First-principles data

We ran r²SCAN on Pd8AgGa2 [C2/m] and found that its volume-specific absorption cross-section σ_abs/V of a small sphere in H₂O (400–700 nm) is 20 μm²/μm³ and its volume-specific absorption cross-section σ_abs/V of a small sphere in H₂O (700–1350 nm) is 4.5 μm²/μm³.
When V3WTe7Se [R3m] is calculated with r²SCAN+rVV10, the d(log moment)/d(log volume) is 0.52 and the incompressibility K is 31.1 GPa.
When Sr2Pt3AlSi4 [P-4m2] is calculated with r²SCAN, the magnitude of the Al quadrupole coupling constant is 6.72 MHz and the highest-frequency Al NQR line is 2.02 MHz.
We ran r²SCAN on NiZnGa [Pmmm] and found that its V_zz at the Ni nucleus is 2.33 ×10²¹ V/m², its η of the EFG at Ni is 1, its magnitude of the Ni quadrupole coupling constant is 9.11 MHz, its highest-frequency Ni NQR line is 5.26 MHz, its V_zz at the Zn nucleus is 10.7 ×10²¹ V/m² and its η of the EFG at Zn is 0.42.
We ran r²SCAN+U on Na2CuMnF8 [Cmmm] and found that its energy above hull (E_hull) is 35 meV per atom and its ρ is 3.46 g/cm³.
When Eu3TaO6 [R-3] is calculated with r²SCAN, the DOS at the Fermi level is 1.15 per eV per atom.
We ran r²SCAN on YMg2Ga [P4/mmm] and found that its imaginary part of the interband dielectric function at 0.5 eV is 51, its imaginary part of the interband dielectric function at 0.75 eV is 36, its imaginary part of the interband dielectric function at 1 eV is 23, its imaginary part of the interband dielectric function at 1.25 eV is 18, its imaginary part of the interband dielectric function at 1.5 eV is 16 and its imaginary part of the interband dielectric function at 2 eV is 21.
When YPd9Sn2 [P4/mmm] is calculated with r²SCAN, the atomic volume is 16 A^3/atom.
We ran r²SCAN+U shifted to the HSE06 gap on Ba2AlWO6 [I4/mmm] and found that its ordinary refractive index at 589 nm is 2.26 and its c-axis refractive index at 589 nm is 2.31.
We ran r²SCAN on Cs2Li2B2P4O15 [P-1] and found that its electron effective mass is 0.54 m₀.
When Na3MoO4(IO3) [P-1] is calculated with r²SCAN, the enthalpy of formation is -1.7 eV atom⁻¹.
We ran r²SCAN on MnCuAuZn [F-43m] and found that its μ_0M_s is 0.83 T and its spin polarization ratio at the Fermi level is -26 %.
When MgTi4Se8 [R-3m] is calculated with r²SCAN, the atomic volume is 22 A^3/atom.
When HfNb2C2 [Immm] is calculated with r²SCAN, the bare plasma frequency ω_pl is 4.05 eV, the Fermi velocity v_F (rms) is 5.66 ×10⁵ m/s, the ρ_0 × λ is 17.8 ×10⁻¹⁶ Ω m², the lowest free-carrier plasma energy is 2.33 eV, the maximum plasma energy ħω_p is 4.92 eV and the product of resistivity and electron mean free path along the most favourable axis is 13.5 ×10⁻¹⁶ Ω m².
We ran r²SCAN on Y6AgAl5 [Cmmm] and found that its hyperbolic bandwidth is 0.00 eV and its average interband dielectric loss factor ε″ over the 800–2500 nm band is 21.
We ran r²SCAN+U on NaAgNpCl6 [P-31c] and found that its valence band edge splitting ΔE_v between spin channels is 0.01 eV and its conduction band edge splitting ΔE_c between spin channels is 0.73 eV.